Computed values

With HISS, we obtain for LaRuIrP2 (I-4m2) a calculated band gap E_g of 0.00 eV.
With WC, we obtain for the point defect Se_{N} (5-fold site) in IN3Rb2 (P4/mbm, tetragonal) (on 1 of 12 sublattice sites) (remark: doubtful: it includes the strain energy of another functional's geometry) a ΔE_sub of 2.46 eV.
Calculations on the point defect As_{Te} (next to 4 Ge and 2 Sn) in Ge3Se4Sn3Te2 (Cm, monoclinic) (with 12.5% arsenic) with HSE06 yield a calculated largest gap near E_F of 0.444 eV and a calculated occupied-unoccupied gap of 0.000 eV.
With PBEsol, we obtain for La2Mg2OSb2 (I4/mmm, tetragonal) a calculated band gap E_g of 0.00 eV.